{"formula": "NiCuAl(112̄0) slab", "sg": "P3m1, no. 156", "case": "6.7 Å thick", "xc": "PBEsol", "remark": "doubtful: it includes the strain energy of another functional's geometry", "specific surface energy [J/m²]": 1.70}
{"formula": "ZrTa₂Si₆", "sg": "C222, no. 21", "xc": "MACE-MPA-0 (machine-learned potential)", "G_VRH [GPa]": 128.2, "Young's modulus E in the Hill approximation [GPa]": 319.3, "VRH Poisson's ratio": 0.245, "polycrystalline longitudinal sound velocity [km/s]": 7.051, "shear sound speed (polycrystalline) [km/s]": 4.096, "elastic Debye temperature θ_D [K]": 548.5}
{"formula": "NbWS₃Se", "sg": "P3m1, no. 156", "case": "neutral S-on-W antisite defect, 24-atom simulation cell, with respect to the elemental phases", "xc": "PET-MAD-S 1.6 (machine-learned potential)", "remark": "doubtful: it includes the strain energy of another functional's geometry", "ΔE_f [eV]": 5.77}
{"formula": "Cd₂SeTe", "sg": "P1, no. 1", "case": "neutral Se-on-Te antisite defect (site 1 of 3), 24-atom simulation cell, with respect to the elemental phases", "xc": "PBEsol", "ΔE_f [eV]": -0.34}
{"formula": "WMoSe4", "sg": "Pmmn", "case": "sheet, 1 layer", "xc": "PBE+D3(BJ)", "CBM depth below vacuum [eV]": 3.65}
{"formula": "TiNbAlC", "sg": "P6̄m2, no. 187", "xc": "LDA", "DOS within ~0.4 eV of E_F [states/eV per atom]": 0.362}
{"formula": "Na₂LiSn(101̄0) slab", "sg": "P6₃/mmc, no. 194", "case": "13.0 Å thick", "xc": "PBE", "vacuum work function [eV]": 2.95}
{"formula": "NaCl-type hafnium monocarbide", "case": "Zr at the Hf position, site fraction 1/16", "xc": "PBE", "remark": "doubtful", "DOS within ~0.4 eV of E_F [states/eV per atom]": 0.138}
{"formula": "AlBAs₂", "case": "(112̄0)-cut slab, ~9 Å thick ({110} of the parent cubic lattice)", "xc": "PBE", "unit cell dimension a [Å]": 6.440, "b [Å]": 6.605, "average distance from each atom to its closest neighbor [Å]": 2.167, "distance between the outermost atomic planes [Å]": 8.376}
{"formula": "Ni₃Al₄(001) slab", "sg": "C2/m, no. 12", "case": "13.7 Å thick", "xc": "PBE", "specific surface energy [J/m²]": 1.40}
{"formula": "ThRhAl", "sg": "P6̄2m, no. 189", "xc": "PBEsol", "lowest ω_opt(Γ) (< 0 if imaginary) [cm⁻¹]": 81.76}
{"formula": "Zr₃GeO₈", "sg": "I4̄2m, no. 121", "case": "Lu at the Zr position (4-fold site), site fraction 1/6", "xc": "WC", "computed largest eigenvalue gap in the neighborhood of the Fermi level [eV]": 3.850, "computed electronic gap between occupied and empty levels [eV]": 0.000}
{"formula": "Cu₂HgBr₄", "sg": "I4̄2m, no. 121", "case": "Ag at the Hg position, site fraction 1/5", "xc": "MACE-MPA-0 (machine-learned potential)", "substitution energy [eV]": -0.08}
{"formula": "ScGaAl2O6", "sg": "R3", "xc": "LDA", "stiffness matrix element C44 [GPa]": 104.3, "VRH Poisson's ratio": 0.292, "polycrystalline longitudinal sound velocity [km/s]": 8.930, "shear sound speed (polycrystalline) [km/s]": 4.840, "elastic Debye temperature θ_D [K]": 764.9}
{"formula": "In₃AlGa₂P₃As₃", "sg": "P31m, no. 157", "xc": "PBE", "ρ_calc [g/cc]": 4.586, "average distance from each atom to its closest neighbor [Å]": 2.503, "unit cell dimension a [Å]": 7.125, "c [Å]": 6.823, "average distance between Ga and its 4 nearest neighbours [Å]": 2.484, "average distance between Al and its 4 nearest neighbours [Å]": 2.470}
{"formula": "4H-SrMnO3", "sg": "P63/mmc", "xc": "WC", "remark": "not the ground state; doubtful: it includes the strain energy of another functional's geometry", "formation energy per atom [eV/atom]": -2.37}
{"formula": "marcasite FeTe2", "sg": "Pnnm", "case": "(001) surface, 5.8 Å film", "xc": "PBEsol", "remark": "doubtful", "specific surface energy [J/m²]": 1.10}
{"formula": "indium(I) chloride (InCl)", "sg": "Cmcm, no. 63", "case": "(001) surface plane, 6.8 Å thick", "xc": "HSE06@PBE", "CBM depth below vacuum [eV]": 2.96}
{"formula": "Ta3NbC4", "sg": "P-6m2", "xc": "PBEsol", "remark": "doubtful", "DOS within ~0.4 eV of E_F [states/eV per atom]": 0.394}
{"formula": "NiSi2", "sg": "Fm-3m", "case": "(110) surface, 7.6 Å film", "xc": "MACE-MPA-0 (machine-learned potential)", "specific surface energy [J/m²]": 1.16}
{"formula": "BaMgGe", "case": "(100)-cut slab, t ≈ 12 Å, outermost Mg atoms replaced with In", "xc": "PBE", "vacuum work function [eV]": 3.21}
{"formula": "nickel(II) tungstate (NiWO₄)", "sg": "P2/c, no. 13", "case": "(001) surface plane, 5.0 Å thick", "xc": "PBE", "average distance from each atom to its closest neighbor [Å]": 1.808, "z_max − z_min of the slab's atomic positions [Å]": 4.267, "minimum interatomic distance [Å]": 1.787}
{"formula": "CdI2-type hafnium disulphide", "case": "two-dimensional crystal, 3L", "xc": "r2SCAN+D3(BJ)", "energy of cleavage [J/m²]": 0.35}
{"formula": "Sc₂InAlGaN₅", "sg": "Imm2, no. 44", "xc": "PBE", "remark": "doubtful: it includes the strain energy of another functional's geometry", "E_mix (ref. Sc₂InAl₂N₅ and Sc₂InGa₂N₅, both Imm2) [meV per atom]": 4.074}
{"formula": "TaNbN₂(112̄0) slab", "sg": "P6̄m2, no. 187", "case": "8.8 Å thick", "xc": "LDA", "remark": "doubtful: it includes the strain energy of another functional's geometry", "specific surface energy [J/m²]": 3.51}
{"formula": "TaW₃Si₈", "sg": "C2/m, no. 12", "case": "neutral interstitial H atom, supercell of 36 atoms", "xc": "PBE", "maximum change in position of a host atom [Å]": 0.130}
{"formula": "alpha-Ta2C", "sg": "P-3m1", "case": "(10-10) surface, 5.4 Å film", "xc": "SevenNet-0 (machine-learned potential)", "specific surface energy [J/m²]": 3.07}
{"formula": "magnesium silicide (Mg₂Si)", "sg": "Fm3̄m, no. 225", "case": "(111) surface plane, 18.3 Å thick", "xc": "RPBE", "CBM depth below vacuum [eV]": 2.73}
{"formula": "ZrWS₃Se", "sg": "P3m1, no. 156", "case": "neutral W vacancy defect, 24-atom simulation cell, with respect to the elemental phases", "xc": "rev-vdW-DF2", "ΔE_f [eV]": 5.46}
{"formula": "ferroelectric LN", "sg": "R3c, no. 161", "case": "Ti at the Nb position, site fraction 1/8", "xc": "PBEsol", "unit cell dimension a [Å]": 5.124, "c [Å]": 13.79, "average nearest-neighbor distance at the 6-coordinate dopant site [Å]": 1.973, "change in average atomic volume [%]": -0.506}
{"formula": "Bi2O2S", "sg": "Fmmm", "case": "neutral S vacancy, 25-atom cell, from the pure elements", "xc": "PBEsol", "ΔE_f [eV]": 2.73}
{"formula": "CuIn₂Al₃O₈", "sg": "P1, no. 1", "case": "Sn at the In position (site 2 of 2), site fraction 1/4", "xc": "PBE", "unit cell dimension a [Å]": 3.284, "b [Å]": 5.834, "c [Å]": 8.685, "average nearest-neighbor distance at the 6-coordinate dopant site [Å]": 2.152, "change in average atomic volume [%]": 1.608}